r2SCAN run on Zr4SiC2 (space group Cmcm) finished: relative width of the superconducting gap distribution on the Fermi surface in r2SCAN, with any spin-orbit coupling correction = 48 %, clean-limit London penetration depth = 75 nm, clean-limit coherence length (r2SCAN, with any SOC correction) = 392 nm, electron–phonon coupling constant times mean square phonon energy (r2SCAN, including any spin–orbit correction) = 562 meV², logarithmic average phonon frequency ω_log in r2SCAN, including any spin-orbit correction = 26.9 meV